Computed values

| formula | case | theory | remark | result |
|---|---|---|---|---|
| Si vacancy near the SiO₂ interface on both polar faces of 4H-SiC (model 3) | 0.6 Å into 4H-SiC from interface 1, the Si face (0001) against SiO₂, site bonded to 3 C + 1 O | DFT-HSE06 | one site in one model | net magnetic moment (spin only) in charge state -3 1 Bohr magnetons; shortest C-C distance across the vacancy in charge state -3 3.28 angstrom; largest atomic Hirshfeld spin population, on C, charge state -3 0.57 Bohr magnetons |
| perovskite CaTiO₃ with 2 Er substituting for Ti and 1 O vacancy per 8 formula units | space group P1, fully optimized lattice, most stable atomic arrangement found | DD-PBE0 on r2SCAN+rVV10 geometries | not checked against measurements; 4f levels left out | calculated band gap E_g 5.09 eV |
| Al(C₂H₅)₃* dissociation to Al(C₂H₅)₂* + C₂H₅* on Rh-precovered RhAl(110) (Al/Rh termination, 15.8 Rh adatoms nm⁻²) | supercell area of 1.01 nm² | harmonic transition-state theory on RPBE//rev-vdW-DF2 | an adsorbed state may be short-lived; it may split as it lands; may be too fast, as any rise to the separated fragments isn't counted | log10 of the forward rate constant in s⁻¹ at 200 °C 12.1; log10 of the forward rate constant in s⁻¹ at 300 °C 12.2; log10 of the forward rate constant in s⁻¹ at 400 °C 12.3 |
| the aqueous cleavage of the Si-O bond of Si(OH)2F-OSi(OH)3 (a cluster model of SiO2) by water | no further explicit waters, etchant at 1 mol/L, associative path | LC-ωPBE-D3(BJ)/SMD//B3LYP-D4 | this method missed its lab check | Gibbs free energy barrier at 25 °C (largest rise from the reactants or any preceding minimum) 132.0 kJ mol⁻¹; decadic logarithm of the Eyring–Polanyi rate per bond in s⁻¹ at 25 °C in neat water -10.3 |
| the aqueous cleavage of the Si-O bond of SiF3-OSiH3 (a cluster model of SiO2) by OH⁻ | no further explicit waters, etchant at 1 mol/L, associative path | B3LYP-D4/C-PCM | this method missed its lab check; with so few waters the barrier may be far off | free-energy increase ΔG at 25 °C between the two states identified by ωB97M-V as setting the barrier 93.8 kJ mol⁻¹ |
| V_O–H complex near the a-HfO₂/a-Al₂O₃ interface | 0.9 Å deep in a-Al₂O₃, measured from interface 1 | DFT-HSE06 | one site in one model; a metastable level; the passivant doesn't stay bonded at the defect; includes a wider rearrangement of the stack; its depth differs with its charge; this method missed its lab check | thermodynamic charge-state transition energy (+2/+1) measured from the valence band top of amorphous HfO₂ 1.04 eV |
| 4H-SiC | complex of substitutional Ti on the Si site and H at an interstitial site (Ti(Si)–Hᵢ), 4H polytype, charge 0, spin 1/2, on the quasi-cubic site of Si, about Cs symmetry, nucleus: Ti with 1 H at 1.78 Å and 5 C at 1.98 to 2.55 Å, part of the defect and with the most spin | PBEsol on HSE06 geometries | this charge is never the stable one | Voronoi spin population of the atom 0.618 electrons |
| the reaction Ni(tmeda)Cl* + Al(C2H5)3Cl* → Ni(tmeda)(C2H5)Cl* + Al(C2H5)2Cl* on Al-terminated Ni2Al3(10-11) | tmeda: tetramethylethylenediamine | r2SCAN+rVV10//rev-vdW-DF2 | this method puts whole depositions too far uphill; a bond is so stretched that an adsorbate may be little more than its pieces; a pose with a barely broken bond is lower | reaction energy with each species adsorbed separately 1.08 eV |
| amorphous-phase LaAlO₃ | one Ne atom, site of lowest insertion energy in one supercell, nearest atom of the unperturbed glass 2.54 Å from its center, tightest contact Ne–O 2.65 Å, thermal motion neglected | r2SCAN+rVV10 | a learned potential made the glass | harmonic vibrational frequency of the guest's highest mode with the glass atoms frozen 200 cm-1; 2nd highest harmonic frequency of the guest (host atoms fixed) 140 cm-1; 3rd highest harmonic frequency of the guest (host atoms fixed) 130 cm-1 |
| SiHCl₂* → SiCl₂* + H* on the Mo/Si-terminated (110) surface of tetragonal MoSi₂ | - | harmonic transition-state theory on optB88-vdW//rev-vdW-DF2 | the same calculation in rev-vdW-DF2 missed its lab check on barriers | log₁₀(k_−1/s⁻¹), reverse step, per site with θ = 1 for each reacting adsorbate, T = 300 °C 10.1 |
| substitutional N on the O site near the interface of SiO₂ on the polar faces of GaN | amorphous SiO₂ on GaN(0001) (Ga face), interface no. 1, 1.3 Å from the interface into the SiO₂, nearest neighbours 1 Ga + 1 Si | DFT-HSE06 | one site in one model | net magnetic moment (spin only) in charge state -1 0.00 Bohr magnetons; shortest bond length of the N atom, to Si, charge state -1 1.716 angstrom; IAO charge of the N atom, charge state -1 -0.97 e |
| TaCp2N adsorbed on N-terminated ε-TaN(10-11) | - | rev-vdW-DF2 | this method missed its lab check; an adsorbate's ring lies on the surface, and has nearly left its metal | formation energy referenced to solid Ta and gas-phase CH₄, NH₃ and H₂ 6.97 eV |